{"formula": "AcOH", "sg": "R-3m", "case": "(10-10) surface, 3.6 Å film", "xc": "BEEF-vdW", "electron affinity (EA) [eV]": 2.24}
{"formula": "ordered Hg0.4Zn0.6Se", "sg": "#8", "case": "point defect Zn_Hg⁰, 30-site supercell, all Δμ = 0 relative to the elemental phases", "xc": "r2SCAN+SOC", "remark": "doubtful: it includes the strain energy of another functional's geometry", "formation enthalpy [eV]": -1.02}
{"formula": "MgPd2Ga", "sg": "#225", "xc": "r2SCAN+rVV10", "electronic density of states near the Fermi level (within about 0.2 eV) [states/eV per atom]": 0.376, "⟨vF⟩ [10⁵ m/s]": 9.110}
{"formula": "Mg2YAs2", "sg": "#164", "xc": "BEEF-vdW", "electronic density of states near the Fermi level (within about 0.2 eV) [states/eV per atom]": 0.343}
{"formula": "Sc4AgZn", "sg": "#123", "xc": "mBEEF", "electronic density of states near the Fermi level (within about 0.2 eV) [states/eV per atom]": 1.432}
{"formula": "ScSe2", "case": "point defect Vac_Se⁰ (4-fold site) in a sheet, 36-site supercell", "xc": "DFT-LDA", "electron affinity (EA) [eV]": 4.58}
{"formula": "Ca4MgTeS4", "sg": "#71", "xc": "SevenNet-0 (machine-learned potential)", "volume per atom [Å^3/atom]": 24.0}
{"formula": "In2Ga4Te3S3", "case": "point defect Sb_Te (next to 1 Ga and 2 In) in a sheet, 11.1% Sb substitution", "xc": "DFT (PBEsol)", "remark": "doubtful", "work function φ [eV]": 5.23}